Calculated properties

We ran transition-state theory on r²SCAN+rVV10 on the reaction O-H* + HfCpCl3 → O-HfCl3* + CpH (HfCpCl3 = trichloro(cyclopentadienyl)hafnium) at a full inhibitor layer of acetylacetone (enol) (bound by Hacac + OH* → C5H7O2* + H2O; 3.3 per nm²), less one molecule per cell, on amorphous HfO2 with 6.7 OH per 100 Å² of surface (surface cell area 1.19 nm², p = 10 Pa) (remark: not checked against measurements; one patch of a glass that a learned potential made; with estimated vibrations) and found that its common logarithm of the net per-site reaction rate in s⁻¹ at 150 °C, competition from other reactions ignored is -11.8, its common logarithm of the net per-site reaction rate in s⁻¹ at 250 °C, competition from other reactions ignored is -10.0 and its common logarithm of the net per-site reaction rate in s⁻¹ at 350 °C, competition from other reactions ignored is -8.7.
We ran transition-state theory on r²SCAN+rVV10 on the reaction HfCl4 → HfCl3* + Cl* at a full inhibitor layer of butanethiol (bound by BuSH → C4H9S* + H*; 3.6 per nm²), less one molecule per cell, on clean CoSi2(111) whose top three atomic planes are Si, Co and Si, in that order (surface cell area 1.10 nm², p = 10 Pa) (remark: not checked against measurements; from a constrained structure, not a true saddle; the product can fall back, so it assumes a further step that takes 1 s; the top may be a constrained point on the way into the layer; with estimated vibrations) and found that its common logarithm of the net per-site reaction rate in s⁻¹ at 150 °C, competition from other reactions ignored is -2.4, its common logarithm of the net per-site reaction rate in s⁻¹ at 250 °C, competition from other reactions ignored is -4.5 and its common logarithm of the net per-site reaction rate in s⁻¹ at 350 °C, competition from other reactions ignored is -5.8.
We ran transition-state theory on r²SCAN+rVV10 on the reaction Ru(tmm)(CO)3 → Ru(CO)3* + tmm* (Ru(tmm)(CO)3 = tricarbonyl(trimethylenemethane)ruthenium) at a full inhibitor layer of isopropanol (bound by iPrOH → C3H7O* + ½ H2; 3.4 per nm²), less one molecule per cell, on bare Cu(111) (1.48 nm² cell, gas at 10 Pa) (remark: not checked against measurements; from a constrained structure, not a true saddle; the inhibitors move aside, over an unknown barrier; the product can fall back, so it assumes a further step that takes 1 s; the top may be a constrained point on the way into the layer; with estimated vibrations) and found that its common logarithm of the net per-site reaction rate in s⁻¹ at 150 °C, competition from other reactions ignored is -2.6, its common logarithm of the net per-site reaction rate in s⁻¹ at 250 °C, competition from other reactions ignored is -4.7 and its common logarithm of the net per-site reaction rate in s⁻¹ at 350 °C, competition from other reactions ignored is -6.0.
We ran transition-state theory on rev-vdW-DF2//r²SCAN+rVV10 on the reaction [C6H12BO2]* + Ru(tmm)(CO)3 → [C6H12BO2]Ru(tmm)(CO)2* + CO (Ru(tmm)(CO)3 = tricarbonyl(trimethylenemethane)ruthenium) at a full inhibitor layer of pinacolborane (bound by HBpin → BC6H12O2* + ½ H2; 2.5 per nm²) on bare Ru(0001) (1.57 nm² cell, gas at 10 Pa) (remark: not checked against measurements; a structure isn't fully relaxed; from a constrained structure, not a true saddle; the final products' energy is unknown; with estimated vibrations) and found that its common logarithm of the net per-site reaction rate in s⁻¹ at 150 °C, competition from other reactions ignored is -37.5, its common logarithm of the net per-site reaction rate in s⁻¹ at 250 °C, competition from other reactions ignored is -30.5 and its common logarithm of the net per-site reaction rate in s⁻¹ at 350 °C, competition from other reactions ignored is -25.8.
When the reaction O-[C3H9Si]* + MoCl5 → O-MoCl4* + [C3H9Si]Cl at a full inhibitor layer of (dimethylamino)trimethylsilane (bound by SiMe3(NMe2) + H* → SiC3H9* + C2H7N; 3.3 per nm²), less one molecule per cell, on Si0.5Ge0.5(100) with OH on each dimer's Si and H on its Ge, on alternate sides of the row (surface cell area 1.22 nm², p = 10 Pa) is calculated with transition-state theory on rev-vdW-DF2//r²SCAN+rVV10 (remark: not checked against measurements; an electron may have moved between the precursor and the surface; one random arrangement of the alloy; with estimated vibrations), the common logarithm of the net per-site reaction rate in s⁻¹ at 250 °C, competition from other reactions ignored is -14.0, the common logarithm of the net per-site reaction rate in s⁻¹ at 400 °C, competition from other reactions ignored is -11.1 and the common logarithm of the net per-site reaction rate in s⁻¹ at 550 °C, competition from other reactions ignored is -9.2.
We ran transition-state theory on r²SCAN+rVV10 on the reaction Ru(tmm)(CO)3 → Ru(tmm)(CO)2* + CO* (Ru(tmm)(CO)3 = tricarbonyl(trimethylenemethane)ruthenium) on Co(0001) slab carrying a complete H adlayer in the fcc hollows (surface cell area 0.84 nm², p = 10 Pa) (remark: this method missed its lab check on sticking probabilities; a by-product's leaving isn't counted; a lower path may exist; another reaction may be faster; the product can fall back, so it assumes a further step that takes 1 s) and found that its common logarithm of the net per-site reaction rate in s⁻¹ at 150 °C, competition from other reactions ignored is -19.0, its common logarithm of the net per-site reaction rate in s⁻¹ at 250 °C, competition from other reactions ignored is -16.2, its common logarithm of the net per-site reaction rate in s⁻¹ at 350 °C, competition from other reactions ignored is -15.2 and its common logarithm of the net per-site reaction rate in s⁻¹ at 450 °C, competition from other reactions ignored is -14.6.
When the reaction [C4H9S]* + Ru(EtCp)2 → EtCp* + [C4H9S]Ru(EtCp) (Ru(EtCp)2 = bis(ethylcyclopentadienyl)ruthenium) at a full inhibitor layer of butanethiol (bound by BuSH + NH2* → C4H9S* + NH3; 3.4 per nm²) on Si(100)-(2×1) with one Si–NH2 and one Si–H per dimer and all Si–NH2 sites along the same edge of the row (surface cell area 1.18 nm², p = 10 Pa) is calculated with transition-state theory on optB88-vdW//r²SCAN+rVV10 (remark: not checked against measurements; from a constrained structure, not a true saddle; the final products' energy is unknown; with estimated vibrations), the common logarithm of the net per-site reaction rate in s⁻¹ at 150 °C, competition from other reactions ignored is -51.4, the common logarithm of the net per-site reaction rate in s⁻¹ at 250 °C, competition from other reactions ignored is -42.3 and the common logarithm of the net per-site reaction rate in s⁻¹ at 350 °C, competition from other reactions ignored is -36.0.
We ran transition-state theory on optB88-vdW//r²SCAN+rVV10 on the reaction Ru(cymene)(chd) → C16H21Ru* + H* (by C-H scission; Ru(cymene)(chd) = (1,3-cyclohexadiene)(p-cymene)ruthenium) on clean Pt(111) surface (surface cell area 1.07 nm², p = 10 Pa) (remark: r2SCAN+rVV10 missed its lab check on sticking probabilities; a higher saddle may lie on the way; assumes that the H is carried off; crowded by its periodic images; its electronic state is in doubt; the adsorbed molecule has a nearly broken bond) and found that its common logarithm of the net per-site reaction rate in s⁻¹ at 150 °C, competition from other reactions ignored is 0.7, its common logarithm of the net per-site reaction rate in s⁻¹ at 250 °C, competition from other reactions ignored is 3.0, its common logarithm of the net per-site reaction rate in s⁻¹ at 350 °C, competition from other reactions ignored is 4.0 and its common logarithm of the net per-site reaction rate in s⁻¹ at 450 °C, competition from other reactions ignored is 4.0.